Calculated properties

crystal, case, method, remark, maximum total electron ionization cross section σ_max [Å²], electron energy at the peak of the ionisation cross section [eV]
gaseous VCp(OH), name: (cyclopentadienyl)(hydroxo)vanadium, binary-encounter-Bethe (BEB) theory on Hartree-Fock orbitals with an ωB97M-V threshold, not checked against measurements, 16.0, 78